Computed values

r2SCAN+rVV10 run on Ir(SH)S in No. 160 finished: volume = 16.3 A^3/atom
r2SCAN+rVV10 run on Rb2LiRhBr6 in No. 164 finished: minimum Rh–Br interatomic distance = 2.50 angstrom, minimum Li–Br interatomic distance = 2.66 angstrom, minimum Rb–Br interatomic distance = 3.61 angstrom
r2SCAN run on La2MgPd4Ga3 in No. 115 finished: wavelength at the reflectance minimum = 390 nm, reflectance R(λ_dip) = 37 %
r2SCAN run on TaP4S6Cl5 in No. 2 finished: r2SCAN gap without SOC = 2.29 eV
r2SCAN run on Co2Ni8Ge in C2/m finished: Co atomic magnetic moment μ(Co) = 2.03 μB
r2SCAN run on Hf4CuSi in No. 124 finished: imaginary part of the dielectric constant due to interband transitions at 3 eV = 12, imaginary part of the dielectric constant due to interband transitions at 5 eV = 7.7
r2SCAN run on CrFe4 in No. 69 finished: DOS at the Fermi level = 0.67 per eV per atom
r2SCAN run on half-Heusler NbCoSb finished: number of electrons in occupied 4d states per Nb atom = 4.4, occupied Nb 4d band center relative to the Fermi level = -3.24 eV, number of electrons in occupied 3d states per Co atom = 8.0, occupied Co 3d band center relative to the Fermi level = -2.82 eV, number of electrons in occupied 5s states per Sb atom = 1.4, occupied Sb 5s band center relative to the Fermi level = -11.38 eV